{"compound": "amorphous In-Ga-Zn oxide (In:Ga:Zn = 1:4:1)", "system": "Ga atom (bonded to 5 O; 3.46 Å from the defect) at an O vacancy holding one H (charge -1; as H on metal; the missing O was bonded to 1 In and 2 Ga; nearest metals Ga at 1.7 Å, In at 1.8 Å, Ga at 2.3 Å, Ga at 3.2 Å and Ga at 3.3 Å)", "method": "DFT (r2SCAN)", "remark": "not checked against measurements; a learned potential made the glass; metals trap two of the electrons, and in HSE06 such forms are almost never as stable as charge +1; without the cell's charged background, about 0.2 eV higher per unit of positive charge; with the core hole its sign may differ", "Ga 1s BE shift (initial state only) vs. mean Ga BE of the defect-free film [eV]": -0.28, "change in the atom's initial-state Ga 1s binding energy on introducing the defect [eV]": 0.09}
{"compound": "InGaZnO4 quenched into the amorphous state at 3 K ps⁻¹", "system": "In atom (bonded to 5 O and 1 H; to 6 O without the defect; 1.99 Å from the defect) at an O vacancy holding two H (charge +2; as one H on metal and a hydroxyl; the missing O was bonded to 3 In and 1 Zn; nearest metals In at 2.1 Å, In at 2.1 Å, In at 2.6 Å, Zn at 2.7 Å and Ga at 3.2 Å)", "method": "HSE06 on r²SCAN geometries", "remark": "such values missed their lab check, which had only other elements; a learned potential made the glass", "QCC C_Q for In-115 [MHz]": -142}
{"compound": "iridium oxide (IrO2)", "space_group": "P42/mnm, no. 136", "system": "Cu(i) diffusion", "method": "HSE06 on r²SCAN geometries", "remark": "not checked against measurements; a structure wasn't relaxed in its final electronic state; a hybrid on so coarse a k-mesh is unreliable in a metal", "Em along [001] [eV]": -0.03}
{"compound": "isolated Ir⁰–Pt⁰ atom pair", "system": "b = 0 trajectory on the lowest electronic state found, as a function of relative translational energy", "method": "scalar-relativistic Hartree-Fock", "remark": "not checked against measurements", "apsis of the collision at 1000 eV [Å]": 0.779, "apsis of the collision at 3000 eV [Å]": 0.589}